Calculated properties

compound	symmetry	theory	remark	formation energy from the elements [eV atom⁻¹]	experimental value
ZrS2I2	P-1	PET-OMAD-S+D3(BJ) (machine-learned potential)	-	-1.3	-
Cs2K2NiO4	Cm	DFT-HSE06	-	-1.0	-
BaSrCd2Hg2	Imm2	rMS-RPBEl	doubtful: it includes the strain energy of another functional's geometry	-0.4	-
TaV2Ga	P4/mmm	DFT-PBEsol	-	-0.2	-
Mg2Zn3SSe4	Imm2	GAM	doubtful: it includes the strain energy of another functional's geometry	-0.7	-
PtAlIn3Ga	I2_12_12_1	DFT-r2SCAN	-	-0.3	-
SrMg2In6	Immm	TM	doubtful: it includes the strain energy of another functional's geometry	-0.1	-
NiIn3	P4_2/mnm	DFT-HSE06	doubtful: it includes the strain energy of another functional's geometry	-0.1	-
Bi2TeSe2	Cm	optB86b-vdW	-	-0.3	Bi2TeSe2 (R-3m): formation enthalpy = -128 kJ/mol
Mn3FeIr12	Im-3m	SevenNet-0 (machine-learned potential)	-	-0.1	-
La4PdPt3Si4	C2	MACE-MPA-0 (machine-learned potential)	-	-1.1	-
ZrCoSi	Pnma	r²SCAN+rVV10	-	-0.8	-
Y2HfTi3Rh6	I4mm	DFT-r2SCAN	-	-0.9	-
Ca4GeS5	I4	DFT (LDA)	-	-1.9	-
Zr3Sc3Sn2	Fmmm	PET-MAD-S 1.6 (machine-learned potential)	-	-0.4	-
Sr6AsP2At3	C2/m	BEEF-vdW	-	-1.5	-